Computed values

According to rev-vdW-DF2, the band of the scissor of CH2 bonded to two C (one mode per cell) at the reacting site after the step O-H* + SiMe3(NC4H8) → O-SiMe2(NC4H8)* + CH4 on α-cristobalite SiO2(101) with a single-silanol density of 4.9 nm⁻² (1.6 nm² supercell) (remark: such values missed their lab check in r2SCAN+rVV10; the product may have lower forms) has a vibrational frequency in the harmonic approximation of 1434 cm^-1.
At the RPBE at r²SCAN's lattice level, the F_i–F_i center in wurtzite GaN (#186) (charge -2, Cs symmetry, local vibrational mode: the highest of 3 found about its light atoms, shared by the defect's F and F, in a phonon gap) (remark: its lab check passed, but had no case like this) shows a harmonic vibrational frequency (72-site supercell, single k-point) of 449 cm^-1.
At the RPBE level, B on Ge's site next to Si on Ge's site in diamond-cubic Ge (Fd-3m) (at the measured lattice, charge -1, C3v symmetry, local vibrational mode: the 3rd highest of 4, 2-fold degenerate) shows a harmonic vibrational frequency (64-site supercell, single k-point) of 351 cm^-1.
At the rev-vdW-DF2 level, the band of the O-H stretch of OH bonded to two Hf (one mode per cell) at the reacting site before the step O-MoF5* + H2O → O-MoF4(OH)* + HF (earlier: MoF6 binds at O-H and loses F as HF) on hydroxyl-terminated monoclinic HfO2(-111) with 2.3 terminal and 2.3 bridged OH per nm² (1.3 nm² supercell) (remark: such values missed their lab check in r2SCAN+rVV10; other bonds also changed, which the equation doesn't show) shows a vibrational frequency in the harmonic approximation of 3705 cm^-1.
At the r²SCAN+rVV10 level, the band of the antisymmetric Si-O stretch of O bonded to C and Si (one mode per cell) at the reacting site after the step O-H* + SiPh(OMe)3 → O-SiPh(OMe)2* + MeOH on (0001)-oriented α-Al2O3 with a hydroxylated surface (15.3 bridging OH sites/nm²) (1.4 nm² supercell) (remark: such values missed their lab check in r2SCAN+rVV10; the product may have lower forms) shows a vibrational frequency in the harmonic approximation of 784 cm^-1.
According to rev-vdW-DF2, the band of the bend of NH bonded to two Si (the higher in wavenumber of 2 such; one mode per cell) at the reacting site before the step N-MoF5* + N2H4 → N-MoF4(NHNH2)* + HF (earlier: MoF6 binds at N-H and loses F as HF; one surface proton had also moved) on β-Si3N4(0001) with NH2 and NH coverages of 6.0 and 6.0 nm⁻² (1.5 nm² supercell) (remark: such values missed their lab check in r2SCAN+rVV10) has a vibrational frequency in the harmonic approximation of 1202 cm^-1.
At the PBEsol at r²SCAN's lattice level, the B_Al–Zr_Al center in wurtzite AlN (charge +1, C1 symmetry, local vibrational mode: the 3rd highest of 3 found about its light atoms, mostly of atoms other than the defect's B, in a phonon gap) (remark: its lab check passed, but had no case like this; the structure may be metastable in r2SCAN; the defect has a further local mode, which wasn't calculated) shows a vibrational frequency in the harmonic approximation of 584 cm^-1.
According to rev-vdW-DF2, the band of the Ga-O stretch of O bonded to Ga and Mo (mixed with the Mo-O stretch of O bonded to Ga and Mo; one mode per cell) at the reacting site before the step O-H* + O-MoO2Cl* → (O)2MoO2* + HCl (earlier: MoO2Cl2 binds at O-H and loses Cl as HCl) on OH-terminated amorphous InGaZnO4 (6.9 OH nm⁻²) (1.2 nm² supercell) (remark: such values missed their lab check in r2SCAN+rVV10; one small patch, and a learned potential made the glass; less sure, as it couples to atoms that were held) has a vibrational frequency in the harmonic approximation of 463 cm^-1.
At the r²SCAN+rVV10 level, the band of the bend of SiH bonded to three Si (4 modes per cell) beside the reacting site before the step SiH2Cl2(g) → SiH2Cl* + Cl* (at two bonded surface atoms (bare Si and bare Si)) on otherwise H-saturated Si(110) surface (1.3 nm² supercell) shows a harmonic freq. (intensity-weighted avg.) of 631 cm^-1 and a harmonic frequency of the deuterated isotopologue (D replacing H) of 471 cm^-1.
According to rev-vdW-DF2, the band of the bend of CH bonded to two C and W (mixed with the C-C stretch of CH bonded to two C and W; the highest in wavenumber of 7 such; 3 modes per cell) at the reacting site after the step aniline → NHPh* + H* (aniline dissociates at a bond to H) on uncovered (110) face of tungsten (1.1 nm² supercell) (remark: such values missed their lab check in r2SCAN+rVV10; the product may have lower forms) has a harmonic freq. (intensity-weighted avg.) of 1315 cm^-1.
According to rev-vdW-DF2, the band of the symmetric Ir-O stretch of O bonded to three Ir (one mode per cell) at the reacting site after the step MoO2Cl2 → MoOCl2* + O* on uncovered (111) face of iridium (1.0 nm² supercell) (remark: such values missed their lab check in r2SCAN+rVV10; the product may have lower forms) has a vibrational frequency in the harmonic approximation of 518 cm^-1.